[r2SCAN] non-crystalline In–Ga–Zn oxide with [In]:[Ga]:[Zn] = 1:2:1, Zn atom (bonded to 4 O; 3.80 Å from the defect) at an O vacancy with one H 3.5 Å away (charge -1; as H on metal; the missing O was bonded to 1 In and 2 Ga; the metals nearest to the vacant site are In at 1.5 Å, Ga at 1.7 Å, In at 2.6 Å, Ga at 2.9 Å and Ga at 3.2 Å) (remark: not checked against measurements; a learned potential made the glass; metals trap two of the electrons, and in HSE06 such forms are almost never as stable as charge +1; without the cell's charged background, about 0.2 eV higher per unit of positive charge; with the core hole its sign may differ): initial-state Zn 1s binding-energy shift (relative to its element's mean in the defect-free film) = -0.18 eV, initial-state Zn 1s binding-energy shift (relative to the same atom without the defect) = -0.31 eV
[r2SCAN] a-Ga-Zn-O (cation ratio Ga:Zn = 1:1), Zn atom (bonded to 4 O; 3.11 Å from the defect) at an O vacancy with one H 3.9 Å away (charge -1; as H on metal; the missing O was bonded to 3 Ga; the metals nearest to the vacant site are Ga at 1.3 Å, Ga at 1.5 Å, Zn at 1.8 Å, Zn at 3.2 Å and Zn at 3.3 Å) (remark: not checked against measurements; a learned potential made the glass; metals trap two of the electrons; without the cell's charged background, about 0.2 eV higher per unit of positive charge; with the core hole its sign may differ): initial-state Zn 1s binding-energy shift (relative to its element's mean in the defect-free film) = -0.07 eV, initial-state Zn 1s binding-energy shift (relative to the same atom without the defect) = 0.03 eV
[r2SCAN] a-Ga-Zn-O (cation ratio Ga:Zn = 1:5), Zn atom (bonded to 4 O; 3.96 Å from the defect) at interstitial H (charge -1; as H on metal; nearest metals Zn at 1.6 Å, Zn at 1.7 Å, Zn at 2.5 Å, Zn at 3.0 Å and Ga at 3.0 Å) (remark: not checked against measurements; a learned potential made the glass; usually not the lowest form at this charge; includes a lasting rearrangement of the glass; without the cell's charged background, about 0.2 eV higher per unit of positive charge; with the core hole its sign may differ): initial-state Zn 1s binding-energy shift (relative to its element's mean in the defect-free film) = 0.23 eV, initial-state Zn 1s binding-energy shift (relative to the same atom without the defect) = -0.03 eV
[r2SCAN] amorphous In-Ga-Zn oxide (In:Ga:Zn = 1:3:6), Zn atom (bonded to 4 O; 2.86 Å from the defect) at an O vacancy holding one H (charge +1; as H on metal; the missing O was bonded to 4 Zn; nearest metals Zn at 2.0 Å, Zn at 2.0 Å, Zn at 2.9 Å, Zn at 2.9 Å and Zn at 3.3 Å) (remark: not checked against measurements; a learned potential made the glass; without the cell's charged background, about 0.2 eV higher per unit of positive charge; with the core hole its sign may differ): initial-state Zn 1s binding-energy shift (relative to its element's mean in the defect-free film) = 0.54 eV, initial-state Zn 1s binding-energy shift (relative to the same atom without the defect) = 0.28 eV
[r2SCAN] amorphous In-Zn oxide (In:Zn = 1:3), Zn atom (bonded to 5 O; 3.10 Å from the defect) at an O vacancy holding one H (charge -1; as H on metal; the missing O was bonded to 1 In and 3 Zn; nearest metals Zn at 1.9 Å, Zn at 2.0 Å, Zn at 2.1 Å, In at 2.2 Å and Zn at 3.1 Å) (remark: not checked against measurements; a learned potential made the glass; it may ionize in a larger cell; metals trap two of the electrons, and in HSE06 such forms are almost never as stable as charge +1; without the cell's charged background, about 0.2 eV higher per unit of positive charge; with the core hole its sign may differ): initial-state Zn 1s binding-energy shift (relative to its element's mean in the defect-free film) = 0.35 eV, initial-state Zn 1s binding-energy shift (relative to the same atom without the defect) = 0.07 eV
[r2SCAN] a-Ga-Zn-O (cation ratio Ga:Zn = 1:2), Zn atom (bonded to 3 O; to 4 O without the defect; 2.49 Å from the defect) at an O vacancy (charge +2; the missing O was bonded to 1 Ga and 3 Zn; nearest metals Zn at 2.5 Å, Zn at 2.7 Å, Zn at 2.8 Å, Zn at 2.9 Å and Ga at 3.0 Å) (remark: not checked against measurements; a learned potential made the glass; includes a lasting rearrangement of the glass; without the cell's charged background, about 0.2 eV higher per unit of positive charge; with the core hole its sign may differ): initial-state Zn 1s binding-energy shift (relative to its element's mean in the defect-free film) = 0.10 eV, initial-state Zn 1s binding-energy shift (relative to the same atom without the defect) = -0.14 eV
[r2SCAN] amorphous In-Ga-Zn oxide (In:Ga:Zn = 10:1:1), Zn atom (bonded to 4 O; 3.70 Å from the defect) at an O vacancy holding two H (charge 0; as two H on metals; the missing O was bonded to 2 In and 1 Ga; nearest metals In at 1.8 Å, In at 2.1 Å, Ga at 2.9 Å, In at 3.2 Å and In at 3.5 Å) (remark: not checked against measurements; a learned potential made the glass; with the core hole its sign may differ): initial-state Zn 1s binding-energy shift (relative to its element's mean in the defect-free film) = -0.10 eV, initial-state Zn 1s binding-energy shift (relative to the same atom without the defect) = -0.04 eV
[r2SCAN] a-In-Zn-O (cation ratio In:Zn = 1:5), Zn atom (bonded to 4 O; 3.31 Å from the defect) at an O vacancy holding one H (charge -1; as H on metal; the missing O was bonded to 1 In and 3 Zn; nearest metals Zn at 1.9 Å, Zn at 2.0 Å, Zn at 2.1 Å, In at 2.6 Å and Zn at 3.1 Å) (remark: not checked against measurements; a learned potential made the glass; metals trap two of the electrons, and in HSE06 such forms are almost never as stable as charge +1; without the cell's charged background, about 0.2 eV higher per unit of positive charge; with the core hole its sign may differ): initial-state Zn 1s binding-energy shift (relative to its element's mean in the defect-free film) = -0.10 eV, initial-state Zn 1s binding-energy shift (relative to the same atom without the defect) = 0.06 eV
[r2SCAN] amorphous In-Ga-Zn oxide (In:Ga:Zn = 4:1:1), Zn atom (bonded to 5 O; 3.18 Å from the defect) at interstitial H (charge -1; as H on metal; nearest metals Zn at 1.7 Å, In at 1.9 Å, In at 3.1 Å, Zn at 3.2 Å and In at 3.2 Å) (remark: not checked against measurements; a learned potential made the glass; usually not the lowest form at this charge; without the cell's charged background, about 0.2 eV higher per unit of positive charge; with the core hole its sign may differ): initial-state Zn 1s binding-energy shift (relative to its element's mean in the defect-free film) = -0.30 eV, initial-state Zn 1s binding-energy shift (relative to the same atom without the defect) = 0.04 eV
[r2SCAN] non-crystalline In–Ga–Zn oxide with [In]:[Ga]:[Zn] = 2:1:3, Zn atom (bonded to 4 O; 3.29 Å from the defect) at interstitial H (charge -1; as a hydroxyl; nearest metals Zn at 2.4 Å, Ga at 2.5 Å, Ga at 2.5 Å, Ga at 2.6 Å and Zn at 3.3 Å) (remark: not checked against measurements; a learned potential made the glass; metals trap two of the electrons, and in HSE06 such forms are almost never as stable as charge +1; includes a lasting rearrangement of the glass; without the cell's charged background, about 0.2 eV higher per unit of positive charge; with the core hole its sign may differ): initial-state Zn 1s binding-energy shift (relative to its element's mean in the defect-free film) = 0.51 eV, initial-state Zn 1s binding-energy shift (relative to the same atom without the defect) = 0.32 eV